DFT results

Within HSE06, CdZnPbSe₄ [I-4, #82] (with the lattice vectors of CdZnSnSe₄) is found to have an average electron effective mass of 0.13 m_0.
fluorite CaF₂ (uniaxial [111] strain of +0.5%) was studied in r²SCAN, where its average electron effective mass equals 0.56 m_0.
K2NiF4-type Ca₂SiO₄ (at 8 GPa) was studied in r²SCAN, where its average electron effective mass equals 0.60 m_0.
Cu₂NbVO₆ [R3, #146] (uniaxial [0001] strain of -3%) was studied in rev-vdW-DF2 (remark: doubtful), where its average electron effective mass equals 2.66 m_0.